{"formula": "clean (111) facet of Cu", "case": "tetrakis(tert-butoxo)hafnium adsorbed on a full inhibitor layer of pyridine (bound by pyridine → C5H4N* + ½ H2; 4.7 per nm²), less one molecule per cell,, 1.48 nm² periodic slab model", "xc": "rev-vdW-DF2//r2SCAN+rVV10", "remark": "not checked against measurements", "molecular adsorption energy, E(surface + molecule) − E(surface) − E(molecule) [eV]": -0.79}
{"formula": "formation of the Ru(OH)⁺/O⁻ ion pair in electron collisions with free RuO(OH) molecules", "xc": "CCSD(T)//ωB97X-D3(BJ)", "remark": "not checked against measurements; some of this molecule's thresholds have a large triples correction; a ground state's spin is unsure", "0 K thermochemical threshold energy [eV]": 11.75}
{"formula": "a free-standing (101) film of 5 cation layers cut from non-polar orthorhombic (Pbcn) Hf0.5Zr0.5O2", "case": "indexed on a 4.9 × 5.7 × 5.2 Å cell, Hf and Zr in alternate planes, bare", "xc": "HSE06 on r2SCAN+rVV10 geometries", "remark": "not checked against measurements; it may have no barrier to the lower form; only metastable", "E_surf (mean of both faces) [J/m²]": 1.6, "ΔE vs. bulk monoclinic (P21/c) [meV per cation]": 893.9, "abs. face-to-face vacuum-level offset [eV]": 0.39}
{"formula": "the gas-phase ion-pair formation e⁻ + SnMe3(SiCl3) → SnMe3⁺ + SiCl3⁻ + e⁻", "xc": "PBE0-D3(BJ)//ωB97X-D3(BJ)", "remark": "not checked against measurements", "0 K thermochemical threshold energy [eV]": 6.46}
{"formula": "sapphire (aluminium oxide)", "case": "complex of the oxygen vacancy and a silicon substitutional on aluminum (V_O–Si_Al), charge -2, spin 1/2, about C1 symmetry, nucleus: Al with 5 O at 1.88 to 2.06 Å, 2.29 Å from the atom with the most spin", "xc": "HSE06", "²⁷Al C_Q [MHz]": -18.5, "electric field gradient asymmetry parameter": 0.20, "N↑ − N↓ in the atom's Voronoi cell [electrons]": 0.036, "atomic s spin population ρ_s (PAW sphere) [electrons]": 0.003, "local p-channel spin population (PAW-sphere projection) [electrons]": 0.004, "atomic d spin population ρ_d (PAW sphere) [electrons]": 0.003}
{"formula": "gas-phase bond fission of SO₂F yielding SOF + O", "xc": "PBE0-D3(BJ)//ωB97X-D3(BJ)", "remark": "not checked against measurements", "bond cleavage energy at 0 K [eV]": 3.68}
{"formula": "I⁺ + OH⁻ ion-pair channel of gas-phase HOI under electron impact", "xc": "B2GP-PLYP-D3(BJ)//ωB97X-D3(BJ)", "remark": "not checked against measurements", "0 K thermochemical threshold energy [eV]": 10.44}
{"formula": "reaction of adsorbed Nb(CH₃)₃Cl₂ with adsorbed H to form adsorbed Nb(CH₃)₂Cl₂ and adsorbed CH₄ on the Si-terminated (101̄2) facet of NbSi₂", "xc": "harmonic transition-state theory on r2SCAN+rVV10//rev-vdW-DF2", "remark": "the same calculation in rev-vdW-DF2 missed its lab check on barriers", "log10 k_fwd (s⁻¹ per site, unit coverages) at 200 °C": 3.0, "log10 k_fwd (s⁻¹ per site, unit coverages) at 300 °C": 4.9, "log10 k_fwd (s⁻¹ per site, unit coverages) at 400 °C": 6.2}
{"formula": "single gold adatom at an A-type step, with its square microfacet, on Co(0001)", "xc": "transition-state theory on RPBE", "remark": "the same calculation in r2SCAN+rVV10 missed its lab check on barriers", "Γ_hop per path on the terrace at 25 °C [s⁻¹]": 4.4e+10}
{"formula": "4H-carborundum", "case": "complex of the silicon vacancy and a fluorine substitutional on carbon (V_Si–F_C), Si on h and C on k, m = 2 μB at charge +1, m = 1 μB at charge 0, q = 0 in a metastable configuration", "xc": "DD-r2SCAN", "E(+/0) - E_VBM [eV]": 1.91, "E_CBM - E(+/0) [eV]": 1.60}
{"formula": "Cl-atom loss on electron ionization of gaseous ZrCl₃(OAc) (products: ZrCl₂(OAc)⁺ + Cl + 2 e⁻)", "xc": "PBE0-D3(BJ)//ωB97X-D3(BJ)", "remark": "not checked against measurements", "0 K thermochemical threshold energy [eV]": 11.36}
{"formula": "Al₂O₃ on GaAs(001) with As termination", "case": "As atom (bonded to 1 H at 1.52 Å, 2 Ga at 2.44 to 2.48 Å and 1 Al at 2.79 Å; 1.0 Å into the GaAs from the interface) in a stack", "xc": "PBEsol ΔSCF on HSE06 geometries", "remark": "atoms' shifts narrowly missed their lab check; one small model of the interface", "core-level shift (CLS) of As 3d from its mean binding energy at interior sites of the GaAs [eV]": -0.09, "initial-state shift ΔE_B of the As 3d level relative to its mean in the interior of the GaAs [eV]": -0.36, "screening contribution to the As 3d binding energy shift relative to the average in the GaAs interior [eV]": 0.27}
{"formula": "amorphous In-Zn oxide (In:Zn = 1:1)", "case": "In atom (neighbours O at 2.08, 2.14, 2.16, 2.17 and 2.19 Å; H at 2.43 Å; nearest metal Zn at 3.05 Å; 2.43 Å from the defect) at interstitial H (charge 0; as H on metal; nearest metals Zn at 1.7 Å, Zn at 1.8 Å, In at 2.4 Å, Zn at 3.2 Å and In at 3.3 Å)", "xc": "HSE06 on r2SCAN geometries", "remark": "a learned potential made the glass; the structure isn't a minimum in HSE06; this form is never the stable one in HSE06", "s contribution to the local spin moment in the PAW sphere [electrons]": -0.002, "l = 1 projected spin population in the atom's PAW augmentation sphere [electrons]": -0.002, "n_d↑ − n_d↓ in the atom's PAW sphere [electrons]": 0.002}
{"formula": "dissociation of adsorbed TiBr into adsorbed Ti and Br on Al-terminated Al₃Ti(110)", "xc": "harmonic transition-state theory on RPBE//rev-vdW-DF2", "remark": "the saddle has no imaginary mode on a rigid slab; the program warned about an electronic state", "lg(k_rev/s⁻¹) at 300 °C, site-normalised, unit coverages": 9.7}
{"formula": "bixbyite yttrium(III) oxide", "case": "complex of the oxygen vacancy and a fluorine substitutional on oxygen (V_O–F_O), charge +1, atom: O with 4 Y at 2.22 to 2.32 Å, 2.9 Å from the defect", "xc": "r2SCAN ΔSCF", "remark": "such values missed their lab check", "ΔBE(O 1s) vs. defect-free bulk [eV]": 0.38, "O 1s BE shift due to initial-state effects, relative to the perfect lattice [eV]": 0.45, "screening contribution to the O 1s binding-energy shift with respect to the pristine crystal [eV]": -0.07}
{"formula": "beryllium selenide", "sg": "F4̄3m", "case": "1/2[11̄0](110) slip", "xc": "r2SCAN", "remark": "not checked against measurements; the true top may lie between two points", "γ_us (normal and lateral relaxation) [mJ/m²]": 1087, "normalised shear displacement at the peak of the γ-line, relaxed laterally and along the normal": 0.5}